| compound | space group | method | remark | Seebeck coefficient α (undoped, direction of maximum σ, T = 300 K) [μV K⁻¹] | Seebeck coefficient α (undoped, direction of maximum σ, T = 600 K) [μV K⁻¹] | Seebeck coefficient α (undoped, direction of maximum σ, T = 900 K) [μV K⁻¹] | undoped Seebeck coefficient along the second-best conducting direction at 300 K [μV K⁻¹] | undoped Seebeck coefficient along the second-best conducting direction at 600 K [μV K⁻¹] | undoped Seebeck coefficient along the second-best conducting direction at 900 K [μV K⁻¹] |
|---|---|---|---|---|---|---|---|---|---|
| Pt₂BaP₃ | #14 | r2SCAN + spin-orbit coupling | The undoped crystal's own electrons and holes change the coefficient by 10 μV/K or more up to 10¹⁸ per cm³ at 300 K, up to 10²⁰ at 600 K and up to 10²⁰ at 900 K, and the second set's often at heavier doping and lower temperature too. Those values hang on the gap, and on giving electrons and holes the same relaxation time. r2SCAN usually makes a gap too narrow. HSE06 gives these bands a gap of 0.46 eV | 106 | 59 | 29 | 93 | 114 | 84 |